- manganese iron germanide MnFe4Ge [Cmmm, no. 65]: DFT-r2SCAN density 7.91 g/cc, decomposition energy (negative if stable) 94 meV atom⁻¹, cohesive energy of the solid 4.29 eV atom⁻¹, density of states at the Fermi energy 0.71 per eV per atom
- monoclinic LaTaO4 [P21/c], interstitial Cu: r2SCAN, against HSE06's band edges depth ΔE of the deepest defect level from the closer of E_c and E_v 2.47 eV
- AgAu5Ge [P4/mmm]: DFT-r2SCAN bulk modulus K 123 GPa
- Ti4Hg2N [Fd-3m], (100) surface: DFT-PBEsol WF 4.0 eV
- aluminum tin molybdenum oxide Al15Sn8MoO32 [P1, no. 1]: DFT-r2SCAN (remark: the magnetic order is undecided) largest local moment 0.63 μ_B, μ_0M 0.01 T, FM stabilisation energy against the most favourable competing order 0.0 meV per magnetic atom
- Pd2Cu5 [Cmmm]: r2SCAN+rVV10 magnetic moment per atom 0.0 Bohr magnetons per atom
- Zn5Te4Se(11-20) [P3m1, no. 156]: the study of adsorption in HSE06+D4 (starting from r2SCAN+rVV10's structures) E_ads(S) from HSE06+D4 0.63 eV
- osmium zinc germanide Os5ZnGe4 [P4/mmm, no. 123]: DFT-r2SCAN bulk modulus K 251 GPa